{"compound": "(433) twin boundary in C11b-structured MoSi₂", "method": "RPBE", "remark": "not checked against measurements", "work of separation [J m⁻²]": 2.66}
{"compound": "TiN (B1) Σ17[001](410) STGB", "method": "RPBE", "remark": "not checked against measurements", "work of separation [J m⁻²]": 1.13}